First-principles data

Compound & Case & Method & Remark & Final-state energy on the reaction path, measured from the unreacted neutral dangling bond and isolated NH3 [eV] \\
\hline
dangling bond of O3≡Si• type near the SiO2/Si0.5Ge0.5(001) interface (Si0.5Ge0.5 strained to Si) & 3.6 Å into the amorphous SiO2 from interface 2, total charge 0, reaction: Si• + NH3 → Si-NH2 + H & r2SCAN & one path at one site in one model; the bonds that change differ from those named; an end point may not be fully relaxed; the products have a lower arrangement; not checked against measurements & -0.20 \\